First-principles data

## monoclinic HfO₂(-111) hydroxylated to 2.3 bridged and 2.3 terminal OH groups/nm², surface Hf atom (bonded to 6 O, and to Cl of the adsorbate; 1.5 Å below the adsorbate-free surface's top heavy atom; one of 2 alike) beside reacted SiCl2 (split into ClSi (on Hf and O) and Cl (on Hf)), coverage 0.76 per nm²
r²SCAN ΔSCF on r²SCAN+rVV10 geometries results
remark: its lab check passed, but had no case like this; its calibration, in a metal, may not carry over; other products may be lower; less sure for a transition metal in a compound
Hf 4f7/2 BE (vs. E_vac of the adsorbate-free surface, one-point calibration to experiment): 21.42 eV